Crystal, Case, Theory, Remark, Result
amorphous InGaZnO4 of low density (5.24 g/cm³), "O atom (bonded to 1 In and 3 Zn; 3.98 Å from the defect) at interstitial H (charge +1; as a hydroxyl; nearest metals Zn at 2.4 Å, Zn at 2.4 Å, In at 2.7 Å, In at 2.7 Å and In at 2.7 Å)", HSE06 on r²SCAN geometries, such values missed their lab check; a learned potential made the glass, ¹⁷O C_Q 1.78 MHz
"amorphous mixed oxide of indium, gallium and zinc in the atomic proportions 2:1:1", "O atom (bonded to 1 In, 1 Ga and 1 Zn; 1.89 Å from the defect) at interstitial H (charge +1; as a hydroxyl; nearest metals In at 2.5 Å, Ga at 2.7 Å, In at 2.7 Å, In at 2.8 Å and In at 3.1 Å)", DFT (r2SCAN), such values missed their lab check; a learned potential made the glass, ¹⁷O C_Q 3.75 MHz; quadrupolar asymmetry parameter η_Q 0.03
amorphous In-Zn oxide (In:Zn = 1:5), "O atom (bonded to 4 Zn; to 5 Zn without the defect; 2.54 Å from the defect) at an O vacancy holding one H (charge +1; as H on metal; the missing O was bonded to 4 Zn; nearest metals Zn at 2.0 Å, Zn at 2.1 Å, Zn at 2.2 Å, Zn at 2.6 Å and Zn at 3.6 Å)", DFT (r2SCAN), such values missed their lab check; a learned potential made the glass; includes a lasting rearrangement of the glass, ¹⁷O C_Q 5.99 MHz; quadrupolar asymmetry parameter η_Q 0.38
non-crystalline In-Zn oxide of metal composition In:Zn = 1:1, "O atom (bonded to 2 In and 2 Zn at 2.04 to 2.10 Å), defect-free, quenched sample 4", r²SCAN with semicore states, "such values missed their lab check; a learned potential made the glass; the sign means little, as η is near 1", ¹⁷O C_Q 2.98 MHz